| formula | system | functional | remark | axial hyperfine parameter b of ⁹¹Zr (defined by A∥ = a + 2b) [MHz] |
|---|---|---|---|---|
| monoclinic ZrO2 | H–Al complex (H_i–Al_Zr), charge -1, spin 1/2, about C1 symmetry, nucleus: Zr with 7 O at 2.08 to 2.41 Å, with the most spin | PBEsol on HSE06 geometries | hardly checked against measurements for such a metal; this charge is never the stable one; the orbital term is left out, and may be large; the isotropic part lacks core polarization | -8.13 |